Simulation summary

Sn$_4$Mn$_4$Sm$_3$ (space group Immm) by DFT (r2SCAN) -> occupation n_5p per Sn atom 3.3, Sn 5p-band center vs. E$_F$ (occupied states) -2.65 eV